First-principles data

compound & space group & case & method & remark & result \\
\hline
MnZn$_2$PN$_4$ & Fmm2 & In$_\text{Zn}$, 1 of 8 replaced & SOGGA & doubtful & M$_{tot}$ per cell 0.001 Bohr magnetons; largest atomic spin magnetic moment 3.709 Bohr magnetons \\
HfGeO4 & P-421m & (100) surface, 6.9 Å film & MACE-MPA-0 (machine-learned potential) & - & surface energy per unit area 0.90 J/m^2 \\
anti-PbCl2-type Cs$_2$S & - & (1 1 0) surface, film thickness 13.5 Å & HSE03 & - & calculated minimum direct band gap 2.059 eV \\
Pt$_5$Zn$_3$V & Imm2 & - & GGA-PBEsol & - & electronic DOS in a window of about ±0.4 eV centered on the Fermi energy 0.658 states/eV per atom \\
SrS3 & Aea2 & - & LAK & - & volume per atom 25.8 Å3/atom \\
ordered ZnSiAs$_{1.5}$P$_{0.5}$ & C2 & - & GGA-PBEsol & - & shear modulus (VRH average) 46.84 GPa; E$_{VRH}$ 117.4 GPa; ΔE$_{mix}$ vs. I$\bar{4}$2d ZnSiP$_2$ and I$\bar{4}$2d ZnSiAs$_2$ 3.557 meV atom⁻¹; Poisson's ratio (Voigt–Reuss–Hill average) 0.254; longitudinal sound speed in the polycrystalline material 5.649 km/s; polycrystalline transverse sound velocity 3.246 km/s \\
Ga$_2$Co$_4$MnV & R$\bar{3}$m & Vac$_\text{Ga}^{0}$, vs. pure elements, 32 atoms/cell & GGA-PBEsol & - & formation enthalpy 3.19 eV \\
Ga3NAsSb & Imm2 & (100) surface, 11.2 Å film & r2SCAN+SOC & doubtful & workfunction 4.60 eV \\